First-principles data

DFT-PBEsol run on monoclinic Rh-Ni-Cu compound RhNiCu2 [No. 12], (010) surface plane, 5.1 Å slab finished: calculated band gap = 0.00 eV